Simulation summary

A Hf atom (in C4H9Cl2HfO; bonded to O and 2 Cl, and to 2 O of the surface) of the adsorbed product of the step O-HfCl3* + tBuOH → O-HfCl2(OtBu)* + HCl (earlier: HfCl4 binds at O-H and loses Cl as HCl) on low-cristobalite SiO2 (101) facet terminated by single silanols at 4.9/nm² (θ = 0.61 nm⁻²) was studied in r²SCAN on r²SCAN+rVV10 geometries (remark: the product may have lower forms), where its Bader charge on Hf in the ground state equals 2.51 e, its Bader charge on core-ionised Hf, counting the hole's positive charge equals 2.59 e and its core-hole-induced increase in the adsorbate's Bader electron count (overestimates CT) equals 0.29.
Within a collision-limit estimate on ωB97M(2)//PBE0-D3(BJ), the gas-phase reaction Zr(NMe2)3(StBu) → Zr(NMe2)3 + StBu (remark: not checked against measurements) is found to have an upper bound on log10(k∞/s⁻¹) at 200 °C of -22.6, an upper bound on log10(k∞/s⁻¹) at 300 °C of -15.2 and an upper bound on log10(k∞/s⁻¹) at 400 °C of -10.0.
the (0 1 0) orthorhombic ScSi surface [#63] (outer planes as cut: Sc/Sc/Si/Si at depths of 0.0/2.2/2.8/4.4 Å, axes: 4.0 × 9.9 × 3.7 Å) was studied in r²SCAN+rVV10//rev-vdW-DF2 (remark: not checked against measurements), where its vacuum work function equals 2.86 eV.
Within GGA-PBEsol, the Mo vacancy on Mo/Si-terminated A15 Mo3Si(100) (ideal cut, lowest-energy termination) (remark: the same calculation in r2SCAN missed its lab check on pure metals' adatoms) is found to have an E_mig along the faster of two orthogonal surface directions of 1.53 eV, an activation energy of diffusion, formation plus migration (along the faster of two perpendicular surface axes, stoichiometric crystal at 300 °C) of 2.51 eV, a diffusion barrier along the slower of two orthogonal surface directions of 2.95 eV and an activation energy of diffusion, formation plus migration (along the slower of two perpendicular surface axes, stoichiometric crystal at 300 °C) of 3.93 eV.
An In atom (bonded to 6 O; 3.81 Å from the defect) at an O vacancy (charge +2; the missing O was bonded to 2 In and 2 Zn; nearest metals Zn at 1.8 Å, Zn at 2.4 Å, In at 2.6 Å, Zn at 2.6 Å and In at 2.7 Å) in amorphous oxide of In and Zn in the atomic ratio 1:3 was studied in r2SCAN meta-GGA (remark: such values missed their lab check, which had only other elements; a learned potential made the glass), where its ¹¹⁵In nuclear quadrupole coupling constant (C_Q) equals -113 MHz and its quadrupolar asymmetry equals 0.20.
Within harmonic transition-state theory on rev-vdW-DF2, the reaction Ni(iPr-dad)2* → Ni(CH3CH(CH3)NCHCHNC(CH3)CH3)(iPr-dad)* + H* on Ni/Si-terminated NiSi(111) precovered with 13.0 Si per nm² (1.54 nm² cell, iPr-dad: 1,4-diisopropyl-1,4-diazabutadiene) (remark: this method missed its lab check on clean surfaces' barriers; the search may have missed a lower arrangement of the layer) is found to have a 200 °C forward rate constant, log10(k/s⁻¹) of 7.2, a 300 °C forward rate constant, log10(k/s⁻¹) of 8.0, a 400 °C forward rate constant, log10(k/s⁻¹) of 8.5 and a log10 of the reactive sticking coefficient at 300 °C of -0.9.
An In atom (bonded to 7 O; 2.69 Å from the defect) at interstitial H (charge +1; as a hydroxyl; nearest metals In at 2.6 Å, In at 2.7 Å, In at 2.7 Å, In at 3.0 Å and Ga at 3.0 Å) in amorphous oxide of In and Ga in the atomic ratio 1:1 was studied in LAK on r²SCAN geometries (remark: such values missed their lab check, which had only other elements; a learned potential made the glass; includes a lasting rearrangement of the glass), where its ¹¹⁵In nuclear quadrupole coupling constant (C_Q) equals -197 MHz.
An O atom (bonded to 1 In and 2 Ga at 1.81 to 2.13 Å) (the higher in coupling of 2 such) in amorphous oxide of In and Ga in the atomic ratio 1:2 (pristine structure from quench run 1) was studied in r²SCAN with semicore states (remark: such values missed their lab check; a learned potential made the glass), where its ¹⁷O NMR quadrupolar coupling parameter C_Q equals 4.58 MHz.